DFT results

1. GaInO4Zn, lattice O atom given an initial recoil energy, layered, Ga/Zn ordering, b < a < c, PKA with 2 Ga and 2 Zn nearest neighbours, 182 atoms at 0 K, fired in the [0.08 1 0.03] direction, 40° from the closest bond, track passing 0.6 Å from the O atom 3.2 Å ahead, one simulation of a 17.2 eV kick: PBEsol on r²SCAN geometries (remark: not checked against measurements) stored energy E_stored of the displacement damage after structural relaxation 5.20 eV
2. GaN in P63mc, hexagonal, lattice N atom given an initial recoil energy, wurtzite phase, primary knock-on atom with 4 Ga nearest neighbors, 192-atom simulation cell, T = 0 K, initial velocity toward one of them ~3° off the bond, 3° from the vector to a nearest neighbor and 71° from the c-axis, aimed 0.1 Å wide of the Ga atom 1.9 Å ahead: r²SCAN molecular dynamics (remark: not checked against measurements) total formation energy of the relaxed defects left by a recoil of 29.7 eV 8.17 eV